Calculated properties

Q: What does r2SCAN meta-GGA give for TaV2Si (space group P42/mmc, #131)?
A: The cell volume per atom is 14.2 Å^3/atom.

Task: estimate the r2SCAN meta-GGA result for BaLaV2O6 (space group P4/mmm, #123).
Answer: net magnetic moment μ 0.00 μB/atom

Task: estimate the r2SCAN+rVV10 result for TlAgHgTe2 (space group Pnma, #62).
Answer: rigidity modulus 13 GPa and Young's modulus of elasticity 34 GPa

Task: estimate the DFT (PBE) result for Pb2WO5 (space group I4mm, #107).
Answer: cell volume per atom 20.6 Å^3/atom

Q: What does r2SCAN+rVV10 give for Cs3PS3 (space group R3m, #160)?
A: The enthalpy of formation is -1.15 eV/atom.

Task: estimate the r2SCAN+U result for Co3V2O7(OH)2 (space group P-3m1).
Answer: lower of the donor d fraction at the top of the valence band and the acceptor d fraction at the bottom of the conduction band 56 %

Task: estimate the HSE06 hybrid DFT result for ordered Sn0.25Ge0.25Si0.5S2 (space group P-4, #81).
Answer: theoretical direct gap Eg^dir 3.48 eV

Task: estimate the r2SCAN+rVV10 result for Ca7Se6Cl2 (space group Fm-3m, #225).
Answer: net magnetic moment μ 0.00 μB/atom